{"compound": "α-cristobalite SiO2(101) surface with 4.9 single silanol groups per nm²", "system": "band of the antisymmetric C-H stretch of CH3 bonded to Si (6 modes per cell) at the reacting site before the step O-SiMe3* + HfCl4 → O-HfCl3* + SiMe3Cl (earlier: SiMe3(NMe2) binds at O-H and loses NMe2 as HNMe2), supercell cross-section 1.6 nm²", "method": "PBEsol", "remark": "such values missed their lab check in r2SCAN+rVV10", "intensity-weighted harmonic frequency ΣI_iω_i/ΣI_i [1/cm]": 3036}